germanium (111), monolayer hydrogen-terminated (one H per top Ge atom), after 4.8 H per nm² are replaced by iodine, 1.25 nm² cell | r²SCAN+rVV10 (remark: from a provisional projection) | bond-averaged I-Ge ICOHP for added I atoms with Ge coordination number 1: -5.00 eV | mean I-Ge bond order (ICOBI) for added I bonded to 1 Ge: 0.94
Si0.5Ge0.5(100)-(2×1), with one H on each dimer atom, after replacing 6.5 H per nm² by I, 1.23 nm² cell | r²SCAN+rVV10 (remark: from a provisional projection; one random arrangement of the alloy) | bond-averaged I-Ge ICOHP for added I atoms with Ge coordination number 1: -5.05 eV | mean I-Ge bond order (ICOBI) for added I bonded to 1 Ge: 0.95